isolated Cu⁰–Sr⁰ atom pair, lowest state found, E(AB) − E(A) − E(B)
functional: scalar-relativistic ωB97M-V
remark: not checked against measurements
energy relative to the separated atoms at R = 0.25 Å: 11159.3 eV
energy relative to the separated atoms at R = 0.3 Å: 7251.2 eV
energy relative to the separated atoms at R = 0.35 Å: 4824.8 eV
energy relative to the separated atoms at R = 0.4 Å: 3366.7 eV
energy relative to the separated atoms at R = 0.45 Å: 2410.2 eV
energy relative to the separated atoms at R = 0.5 Å: 1756.0 eV

isolated B⁰–Ni⁰ atom pair, lowest state found, E(AB) − E(A) − E(B)
functional: scalar-relativistic PBE0
remark: not checked against measurements
energy relative to the separated atoms at R = 0.35 Å: 789.1 eV
energy relative to the separated atoms at R = 0.4 Å: 564.0 eV
energy relative to the separated atoms at R = 0.45 Å: 411.5 eV
energy relative to the separated atoms at R = 0.5 Å: 301.8 eV
energy relative to the separated atoms at R = 0.6 Å: 162.2 eV
energy relative to the separated atoms at R = 0.7 Å: 86.54 eV

isolated Be⁰–Zn⁰ atom pair, lowest state found, E(AB) − E(A) − E(B)
functional: scalar-relativistic PBE0
remark: not checked against measurements
energy relative to the separated atoms at R = 0.35 Å: 682.0 eV
energy relative to the separated atoms at R = 0.4 Å: 492.0 eV
energy relative to the separated atoms at R = 0.45 Å: 364.7 eV
energy relative to the separated atoms at R = 0.5 Å: 273.4 eV
energy relative to the separated atoms at R = 0.6 Å: 155.5 eV
energy relative to the separated atoms at R = 0.7 Å: 90.75 eV

an isolated pair of neutral Kr and In atoms, lowest electronic state found, relative to the separate atoms
functional: scalar-relativistic ωB97M-V
remark: not checked against measurements
energy relative to the separated atoms at R = 1.3 Å: 63.96 eV
energy relative to the separated atoms at R = 1.4 Å: 44.40 eV
energy relative to the separated atoms at R = 1.5 Å: 31.04 eV
energy relative to the separated atoms at R = 1.6 Å: 21.80 eV
energy relative to the separated atoms at R = 1.8 Å: 10.89 eV
energy relative to the separated atoms at R = 2 Å: 5.529 eV

isolated Ne⁰–Cs⁰ atom pair, lowest state found, E(AB) − E(A) − E(B)
functional: scalar-relativistic PBE0
remark: not checked against measurements; the basis may hold a barely bound electron too tightly
energy relative to the separated atoms at R = 0.35 Å: 2776.4 eV

an isolated pair of neutral As atoms, lowest electronic state found, relative to the separate atoms
functional: scalar-relativistic LDA
remark: not checked against measurements
energy relative to the separated atoms at R = 0.25 Å: 10997.5 eV
energy relative to the separated atoms at R = 0.3 Å: 7163.0 eV
energy relative to the separated atoms at R = 0.35 Å: 4745.3 eV
energy relative to the separated atoms at R = 0.4 Å: 3297.2 eV
energy relative to the separated atoms at R = 0.45 Å: 2362.7 eV
energy relative to the separated atoms at R = 0.5 Å: 1716.5 eV

isolated Os⁰–Bi⁰ atom pair, lowest state found, E(AB) − E(A) − E(B)
functional: scalar-relativistic r2SCAN
remark: not checked against measurements; lacks spin-orbit coupling, which matters here
energy relative to the separated atoms at R = 2 Å: 1.277 eV
energy relative to the separated atoms at R = 2.2 Å: -1.624 eV
energy relative to the separated atoms at R = 2.4 Å: -2.379 eV

isolated Ru⁰–Ag⁰ atom pair, lowest state found, E(AB) − E(A) − E(B)
functional: scalar-relativistic PBE0
remark: not checked against measurements
energy relative to the separated atoms at R = 0.8 Å: 565.5 eV
energy relative to the separated atoms at R = 0.9 Å: 336.7 eV
energy relative to the separated atoms at R = 1 Å: 207.7 eV
energy relative to the separated atoms at R = 1.1 Å: 131.9 eV
energy relative to the separated atoms at R = 1.2 Å: 85.29 eV
energy relative to the separated atoms at R = 1.3 Å: 55.31 eV

isolated Ru⁰–In⁰ atom pair, lowest state found, E(AB) − E(A) − E(B)
functional: scalar-relativistic CCSD(T)
remark: not checked against measurements; less sure, as one determinant describes the pair poorly
energy relative to the separated atoms at R = 1.4 Å: 43.01 eV
energy relative to the separated atoms at R = 1.5 Å: 27.91 eV
energy relative to the separated atoms at R = 1.6 Å: 17.80 eV

isolated Mg⁰–Ag⁰ atom pair, lowest state found, E(AB) − E(A) − E(B)
functional: scalar-relativistic CCSD(T)
remark: not checked against measurements
energy relative to the separated atoms at R = 0.2 Å: 10233.7 eV
energy relative to the separated atoms at R = 0.25 Å: 6281.1 eV
energy relative to the separated atoms at R = 0.3 Å: 4129.1 eV
energy relative to the separated atoms at R = 0.35 Å: 2876.9 eV
energy relative to the separated atoms at R = 0.4 Å: 2062.1 eV
energy relative to the separated atoms at R = 0.45 Å: 1485.5 eV

an isolated pair of neutral Rh and Ir atoms, lowest electronic state found, relative to the separate atoms
functional: scalar-relativistic LDA
remark: not checked against measurements; lacks spin-orbit coupling, which matters here
energy relative to the separated atoms at R = 1.8 Å: -2.462 eV
energy relative to the separated atoms at R = 2 Å: -5.075 eV
energy relative to the separated atoms at R = 2.2 Å: -5.661 eV

isolated Se⁰–Kr⁰ atom pair, lowest state found, E(AB) − E(A) − E(B)
functional: scalar-relativistic Hartree-Fock
remark: not checked against measurements
energy relative to the separated atoms at R = 3.5 Å: 0.089 eV

isolated O⁰–Ar⁰ atom pair, lowest state found, E(AB) − E(A) − E(B)
functional: scalar-relativistic CCSD(T)
remark: not checked against measurements
energy relative to the separated atoms at R = 2.4 Å: 0.214 eV
energy relative to the separated atoms at R = 2.6 Å: 0.081 eV
energy relative to the separated atoms at R = 2.8 Å: 0.023 eV

isolated Be⁰–Ta⁰ atom pair, lowest state found, E(AB) − E(A) − E(B)
functional: scalar-relativistic ωB97M-V
remark: not checked against measurements; lacks spin-orbit coupling, which matters here
energy relative to the separated atoms at R = 0.7 Å: 157.9 eV
energy relative to the separated atoms at R = 0.8 Å: 96.16 eV
energy relative to the separated atoms at R = 0.9 Å: 58.98 eV
energy relative to the separated atoms at R = 1 Å: 36.52 eV
energy relative to the separated atoms at R = 1.1 Å: 23.07 eV
energy relative to the separated atoms at R = 1.2 Å: 15.06 eV

an isolated pair of neutral He atoms, lowest electronic state found, relative to the separate atoms
functional: scalar-relativistic PBE0
remark: the same calculation in r2SCAN missed its lab check on noble gases' repulsion below 80 eV
energy relative to the separated atoms at R = 0.05 Å: 923.6 eV
energy relative to the separated atoms at R = 0.07 Å: 603.1 eV
energy relative to the separated atoms at R = 0.1 Å: 370.4 eV
energy relative to the separated atoms at R = 0.125 Å: 267.1 eV
energy relative to the separated atoms at R = 0.15 Å: 201.9 eV
energy relative to the separated atoms at R = 0.2 Å: 127.3 eV

isolated Sr⁰–Zr⁰ atom pair, lowest state found, E(AB) − E(A) − E(B)
functional: scalar-relativistic PBE0
remark: not checked against measurements
energy relative to the separated atoms at R = 2.2 Å: 1.353 eV
energy relative to the separated atoms at R = 2.4 Å: 0.288 eV
energy relative to the separated atoms at R = 2.6 Å: -0.257 eV

isolated Mn⁰–In⁰ atom pair, lowest state found, E(AB) − E(A) − E(B)
functional: scalar-relativistic CCSD(T)
remark: not checked against measurements
energy relative to the separated atoms at R = 0.7 Å: 597.9 eV
energy relative to the separated atoms at R = 0.8 Å: 361.5 eV
energy relative to the separated atoms at R = 0.9 Å: 231.6 eV
energy relative to the separated atoms at R = 1 Å: 153.2 eV
energy relative to the separated atoms at R = 1.1 Å: 102.2 eV
energy relative to the separated atoms at R = 1.2 Å: 68.69 eV

an isolated pair of neutral Ti and In atoms, lowest electronic state found, relative to the separate atoms
functional: scalar-relativistic Hartree-Fock
remark: not checked against measurements
energy relative to the separated atoms at R = 0.6 Å: 1033.7 eV
energy relative to the separated atoms at R = 0.7 Å: 592.3 eV
energy relative to the separated atoms at R = 0.8 Å: 360.3 eV
energy relative to the separated atoms at R = 0.9 Å: 231.3 eV
energy relative to the separated atoms at R = 1 Å: 153.9 eV
energy relative to the separated atoms at R = 1.1 Å: 104.6 eV

isolated Rb⁰–Os⁰ atom pair, lowest state found, E(AB) − E(A) − E(B)
functional: scalar-relativistic LDA
remark: not checked against measurements
energy relative to the separated atoms at R = 0.35 Å: 9523.3 eV
energy relative to the separated atoms at R = 0.4 Å: 6543.9 eV
energy relative to the separated atoms at R = 0.45 Å: 4608.7 eV
energy relative to the separated atoms at R = 0.5 Å: 3273.1 eV
energy relative to the separated atoms at R = 0.6 Å: 1721.1 eV
energy relative to the separated atoms at R = 0.7 Å: 980.9 eV

isolated Ti⁰–Re⁰ atom pair, lowest state found, E(AB) − E(A) − E(B)
functional: scalar-relativistic CCSD(T)
remark: not checked against measurements
energy relative to the separated atoms at R = 0.4 Å: 4218.5 eV
energy relative to the separated atoms at R = 0.45 Å: 2945.6 eV
energy relative to the separated atoms at R = 0.5 Å: 2110.3 eV
energy relative to the separated atoms at R = 0.6 Å: 1153.3 eV
energy relative to the separated atoms at R = 0.7 Å: 652.5 eV
energy relative to the separated atoms at R = 0.8 Å: 371.1 eV

isolated H⁰–As⁰ atom pair, lowest state found, E(AB) − E(A) − E(B)
functional: scalar-relativistic r2SCAN
remark: not checked against measurements
energy relative to the separated atoms at R = 0.25 Å: 430.7 eV
energy relative to the separated atoms at R = 0.3 Å: 280.8 eV
energy relative to the separated atoms at R = 0.35 Å: 192.8 eV
energy relative to the separated atoms at R = 0.4 Å: 138.2 eV
energy relative to the separated atoms at R = 0.45 Å: 102.4 eV
energy relative to the separated atoms at R = 0.5 Å: 77.50 eV

isolated Ar⁰–Nb⁰ atom pair, lowest state found, E(AB) − E(A) − E(B)
functional: scalar-relativistic PBE0
remark: not checked against measurements
energy relative to the separated atoms at R = 2 Å: 2.266 eV
energy relative to the separated atoms at R = 2.2 Å: 0.841 eV
energy relative to the separated atoms at R = 2.4 Å: 0.280 eV
energy relative to the separated atoms at R = 2.6 Å: 0.086 eV
energy relative to the separated atoms at R = 2.8 Å: 0.030 eV

an isolated pair of neutral Si and K atoms, lowest electronic state found, relative to the separate atoms
functional: scalar-relativistic r2SCAN
remark: not checked against measurements
energy relative to the separated atoms at R = 0.45 Å: 884.2 eV
energy relative to the separated atoms at R = 0.5 Å: 657.3 eV
energy relative to the separated atoms at R = 0.6 Å: 391.9 eV
energy relative to the separated atoms at R = 0.7 Å: 254.4 eV
energy relative to the separated atoms at R = 0.8 Å: 175.0 eV
energy relative to the separated atoms at R = 0.9 Å: 121.6 eV

an isolated pair of neutral Ne and Cr atoms, lowest electronic state found, relative to the separate atoms
functional: scalar-relativistic LDA
remark: not checked against measurements
energy relative to the separated atoms at R = 0.9 Å: 68.22 eV
energy relative to the separated atoms at R = 1 Å: 45.32 eV
energy relative to the separated atoms at R = 1.1 Å: 28.60 eV
energy relative to the separated atoms at R = 1.2 Å: 17.79 eV
energy relative to the separated atoms at R = 1.3 Å: 11.01 eV
energy relative to the separated atoms at R = 1.4 Å: 6.877 eV

isolated I⁰–Ta⁰ atom pair, lowest state found, E(AB) − E(A) − E(B)
functional: scalar-relativistic MP2
remark: not checked against measurements; lacks spin-orbit coupling, which matters here
energy relative to the separated atoms at R = 1.8 Å: 8.653 eV
energy relative to the separated atoms at R = 2.2 Å: -1.718 eV

isolated Se⁰–Ta⁰ atom pair, lowest state found, E(AB) − E(A) − E(B)
functional: scalar-relativistic LDA
remark: not checked against measurements; lacks spin-orbit coupling, which matters here
energy relative to the separated atoms at R = 1 Å: 188.7 eV
energy relative to the separated atoms at R = 1.1 Å: 119.2 eV
energy relative to the separated atoms at R = 1.2 Å: 76.07 eV
energy relative to the separated atoms at R = 1.3 Å: 47.66 eV
energy relative to the separated atoms at R = 1.4 Å: 28.93 eV
energy relative to the separated atoms at R = 1.5 Å: 15.96 eV

isolated In⁰–Ir⁰ atom pair, lowest state found, E(AB) − E(A) − E(B)
functional: scalar-relativistic r2SCAN
remark: not checked against measurements
energy relative to the separated atoms at R = 0.4 Å: 8293.2 eV
energy relative to the separated atoms at R = 0.45 Å: 5752.0 eV
energy relative to the separated atoms at R = 0.5 Å: 4117.5 eV
energy relative to the separated atoms at R = 0.6 Å: 2261.6 eV
energy relative to the separated atoms at R = 0.7 Å: 1295.9 eV
energy relative to the separated atoms at R = 0.8 Å: 760.2 eV

isolated Mg⁰–V⁰ atom pair, lowest state found, E(AB) − E(A) − E(B)
functional: scalar-relativistic LDA
remark: not checked against measurements
energy relative to the separated atoms at R = 0.45 Å: 815.6 eV
energy relative to the separated atoms at R = 0.5 Å: 595.0 eV
energy relative to the separated atoms at R = 0.6 Å: 342.1 eV
energy relative to the separated atoms at R = 0.7 Å: 215.8 eV
energy relative to the separated atoms at R = 0.8 Å: 144.5 eV
energy relative to the separated atoms at R = 0.9 Å: 96.79 eV

an isolated pair of neutral Li and Ar atoms, lowest electronic state found, relative to the separate atoms
functional: scalar-relativistic ωB97M-V
remark: not checked against measurements
energy relative to the separated atoms at R = 1.2 Å: 12.02 eV
energy relative to the separated atoms at R = 1.3 Å: 8.078 eV
energy relative to the separated atoms at R = 1.4 Å: 5.411 eV
energy relative to the separated atoms at R = 1.5 Å: 3.628 eV
energy relative to the separated atoms at R = 1.6 Å: 2.445 eV
energy relative to the separated atoms at R = 1.8 Å: 1.155 eV

an isolated pair of neutral Cu and Pd atoms, lowest electronic state found, relative to the separate atoms
functional: scalar-relativistic MP2
remark: not checked against measurements; less sure, as one determinant describes the pair poorly
energy relative to the separated atoms at R = 1.3 Å: 33.04 eV
energy relative to the separated atoms at R = 1.8 Å: 2.837 eV

isolated H⁰–Ag⁰ atom pair, lowest state found, E(AB) − E(A) − E(B)
functional: scalar-relativistic Hartree-Fock
remark: not checked against measurements
energy relative to the separated atoms at R = 0.05 Å: 8840.1 eV
energy relative to the separated atoms at R = 0.07 Å: 5522.1 eV
energy relative to the separated atoms at R = 0.1 Å: 3214.0 eV
energy relative to the separated atoms at R = 0.125 Å: 2220.1 eV
energy relative to the separated atoms at R = 0.15 Å: 1611.0 eV
energy relative to the separated atoms at R = 0.2 Å: 948.8 eV

isolated Rb⁰–Xe⁰ atom pair, lowest state found, E(AB) − E(A) − E(B)
functional: scalar-relativistic LDA
remark: not checked against measurements
energy relative to the separated atoms at R = 2.2 Å: 5.844 eV
energy relative to the separated atoms at R = 2.4 Å: 3.055 eV
energy relative to the separated atoms at R = 2.6 Å: 1.548 eV
energy relative to the separated atoms at R = 2.8 Å: 0.751 eV
energy relative to the separated atoms at R = 3 Å: 0.340 eV
energy relative to the separated atoms at R = 3.25 Å: 0.102 eV